r2SCAN meta-GGA predicts that heavily cerium-doped β-Ga<sub>2</sub>O<sub>3</sub> (C2/m) with dopants occupying 8.33% of the gallium sites (3.2×10²¹ atoms/cm³) (periodic array of neutral dopants, site beside 6 O, at the undoped r2SCAN lattice, no spin-orbit coupling) (remark: not checked against measurements; dopant states pin the Fermi level, so the carrier count is an estimate) has a mean energy of the second-lowest majority-spin Ce f level in the conduction band (above the valence band edge) of 5.37 eV, a bottom of the second-lowest majority-spin Ce f level in the conduction band (above the valence band edge) of 4.86 eV, a top of the second-lowest majority-spin Ce f level in the conduction band (above the valence band edge) of 5.76 eV, a filling of the second-lowest majority-spin Ce f level in the conduction band of 0.0 % and a share on Ce of the second-lowest majority-spin Ce f level in the conduction band of 92 %.